Simulation summary

Within HSE06 ΔSCF on r2SCAN+rVV10 geometries, an O atom (bonded to C, and to Hf of the surface) of intact adsorbed HCOOH on surface-fluorinated monoclinic HfO2(001) bearing 7.6 bridging fluorine atoms per square nanometer (surface concentration Γ = 0.95 nm⁻²) (remark: its lab check passed, but had no case like this; one of several forms of this termination; the surface is metastable, as it has a lower form) is found to have an O 1s binding energy (referenced to the vacuum level of the adsorbate-free surface, calibrated to one measured line) of 538.69 eV and an O 1s core-level shift with respect to the substrate line of 2.21 eV.